Simulation summary

| compound | method | valence band offset E_v(Ba2ZnO3) − E_v(CuScO2) [eV] | conduction band offset E_c(Ba2ZnO3) − E_c(CuScO2) [eV] |
|---|---|---|---|
| Ba2ZnO3(001) on top of CuScO2(11-22), coincidence cell 2 | r2SCAN+rVV10 with HSE06 band edges | -1.66 | -0.846 |